{"formula": "Ce1 P1 Pd1", "sg": "P63/mmc", "xc": "r2SCAN meta-GGA", "density of states N(E) averaged over approximately E_F ± 0.2 eV [states/eV per atom]": 0.984, "degree of spin polarisation around E_F [%]": 83.91, "highest spin moment of any atom [μB]": 0.875}
{"formula": "Al4 In2 P1 Sb5", "sg": "P1", "case": "point defect In_Al× (site 4 of 4), 24-atom host supercell, chemical potentials taken from the elemental phases", "xc": "r2SCAN meta-GGA", "ΔE_f [eV]": 0.2}
{"formula": "Ag1 Ba1 Ga1 Mg1", "sg": "R3m", "xc": "HSE03+SOC", "density of states N(E) averaged over approximately E_F ± 0.2 eV [states/eV per atom]": 0.566, "average v_F [10⁵ m/s]": 3.733}
{"formula": "Na1 P1 Rb2", "sg": "P63/mmc", "case": "(10-10) slab, film 9.1 angstroms in thickness", "xc": "DFT (PBEsol)", "VBM depth below vacuum [eV]": 2.2}
{"formula": "C1 Hf4 N4 Nb1", "sg": "R3m", "xc": "HSEsol", "density of states N(E) averaged over approximately E_F ± 0.4 eV [states/eV per atom]": 0.284}
{"formula": "La2Pt4Al3Si", "sg": "C222", "case": "Ga substituting for Pt (site 3 of 3), 1 in 12", "xc": "r2SCAN meta-GGA", "density of states N(E) averaged over approximately E_F ± 0.4 eV [states/eV per atom]": 0.524}
{"formula": "Se4 Sn3", "sg": "C2/m", "xc": "DFT (PBEsol)", "Debye temperature (elastic) [K]": 170.7}
{"formula": "In2 Pt3", "sg": "P63/mmc", "case": "point defect Cd_In (site 2 of 3), on 1 of 16 sublattice sites", "xc": "r2SCAN meta-GGA", "remark": "doubtful", "substitutional energy [eV]": 0.8}
{"formula": "Ga1 Ge1 Sb1", "sg": "R-3m", "case": "(11-20) slab, film 8.4 angstroms in thickness", "xc": "DFT (PBEsol)", "density of states N(E) averaged over approximately E_F ± 0.2 eV [states/eV per atom]": 0.231}
{"formula": "Ba1 Ca2 In2 Mg2", "sg": "R-3m", "xc": "MACE-MPA-0 (machine-learned potential)", "lowest optical-branch frequency at the BZ center (negative for an imaginary mode) [cm^-1]": 58.65}
{"formula": "Al1 Ir1 O4", "sg": "I41md", "xc": "TM", "remark": "doubtful: it includes the strain energy of another functional's geometry", "heat of formation [eV/atom]": -1.8}
{"formula": "Cd3 O7 Zn4", "sg": "Cm", "case": "point defect Ga_Zn (site 1 of 4), on 1 of 12 sublattice sites", "xc": "r2SCAN meta-GGA", "a [angstrom]": 5.776, "unit-cell edge length b [angstrom]": 3.335, "unit-cell edge length c [angstrom]": 19.86, "⟨d_NN⟩ (dopant site, 4-fold coordination) [angstrom]": 1.892, "relative change in volume per atom [%]": 0.274}
{"formula": "C1 F1 La1 N2", "sg": "P21/m", "xc": "r2SCAN meta-GGA", "V/N [Å^3/atom]": 13}
{"formula": "FeB-type HfSi", "sg": "Pnma", "case": "neutral Si interstitial, 32-atom cell, Si-rich", "xc": "DFT (PBEsol)", "ΔE_f [eV]": 4.3}
{"formula": "Pd7 Te1", "sg": "Fm-3m", "case": "point defect Vac_Pd× (next to 12 Pd), periodic cell with 32 atoms", "xc": "optB86b-vdW", "density of states N(E) averaged over approximately E_F ± 0.4 eV [states/eV per atom]": 1.259}
{"formula": "Bi2 Ge1 Se5 Sn1", "sg": "Cm", "case": "(010) slab, film 11.6 angstroms in thickness", "xc": "HISS+SOC", "calculated direct band gap [eV]": 1.211}
{"formula": "Mg4 Pd3", "sg": "R-3", "xc": "vdW-DF-cx", "remark": "doubtful", "density of states N(E) averaged over approximately E_F ± 0.4 eV [states/eV per atom]": 0.389}
{"formula": "Au1 Cs2 H5", "sg": "I4mm", "case": "point defect Rb_Cs, on 1 of 8 sublattice sites", "xc": "r2SCAN meta-GGA", "a [angstrom]": 6.237, "unit-cell edge length c [angstrom]": 9.341, "⟨d_NN⟩ (dopant site, 10-fold coordination) [angstrom]": 3.162, "relative change in volume per atom [%]": -1.813}
{"formula": "LuSbI6", "sg": "C2", "case": "sheet, 3 layers", "xc": "rVV10", "VBM depth below vacuum [eV]": 6.2}
{"formula": "Ag1 Co3", "sg": "P-6m2", "case": "(11-20) slab, film 5.2 angstroms in thickness", "xc": "r2SCAN meta-GGA", "surface energy γ [J/m²]": 1.7}
{"formula": "C4 Mo2 Nb1 Ti1", "sg": "C2/m", "xc": "PET-OMAD-S (machine-learned potential)", "G_VRH [GPa]": 167.0, "Young's modulus E in the Hill approximation [GPa]": 421.0, "Poisson's ratio (Voigt–Reuss–Hill average)": 0.260, "longitudinal sound speed in the polycrystalline material [km/s]": 8.197, "polycrystalline transverse sound velocity [km/s]": 4.666, "Debye temperature (elastic) [K]": 709.6}
{"formula": "Be1 C1 N2", "sg": "I-42d", "case": "(110) slab, film 10.9 angstroms in thickness", "xc": "DFT (PBEsol)", "surface energy γ [J/m²]": 0.3}
{"formula": "La2 Lu3 O9 Y1", "sg": "P3m1", "xc": "HSE03", "calculated largest energy gap near the Fermi level [eV]": 5.250, "calculated E_gap (HOMO-LUMO) [eV]": 5.250}
{"formula": "Al6 As5 Ga2 Sb3", "sg": "Cm", "case": "point defect As_i×, periodic cell with 48 atoms", "xc": "optB88-vdW", "calculated E_gap (HOMO-LUMO) [eV]": 0.000}
{"formula": "Se3 Tl2 Zr1", "sg": "P21/m", "case": "point defect Vac_Zr×, periodic cell with 24 atoms", "xc": "HSE06 hybrid DFT", "average outward displacement of the defect's nearest neighbors [angstrom]": 0.335, "maximum change in position of a host atom [angstrom]": 1.168}
{"formula": "Ge2 Hf1 O8 Sn1", "sg": "Cmmm", "xc": "DFT (PBEsol)", "V/N [Å^3/atom]": 11}
{"formula": "Co7 Ge6 Hf4", "sg": "Im-3m", "case": "point defect W_Co (6-fold site), on 1 of 14 sublattice sites", "xc": "MS0", "density of states N(E) averaged over approximately E_F ± 0.4 eV [states/eV per atom]": 0.453}
{"formula": "As2 In1 K2 Li1", "sg": "Cmce", "case": "(110) slab, film 14.8 angstroms in thickness", "xc": "HSE06 hybrid DFT", "⟨d_NN⟩ [angstrom]": 2.879, "slab thickness d between the centres of the outermost atoms [angstrom]": 13.42, "minimum interatomic distance [angstrom]": 2.502}
{"formula": "Al1 Au1 Hf1 Ni1", "sg": "P-3m1", "xc": "r2SCAN meta-GGA", "a [angstrom]": 4.241, "unit-cell edge length c [angstrom]": 8.338}
{"formula": "Pt2 Se10 Sn2 Ti1", "sg": "C2/m", "case": "2D form, 2-layer", "xc": "rev-vdW-DF2", "CBM depth below vacuum [eV]": 5.4}
{"formula": "Cd3 Mg2 S4 Te1", "sg": "I-4m2", "xc": "r²SCAN+D3(BJ)-ATM", "remark": "doubtful: it includes the strain energy of another functional's geometry", "heat of formation [eV/atom]": -1.1}
{"formula": "Ge1 Se1 Sn1 Te1", "sg": "Cc", "case": "(010) slab, film 12.6 angstroms in thickness", "xc": "MACE-MPA-0 (machine-learned potential)", "surface energy γ [J/m²]": 0.2}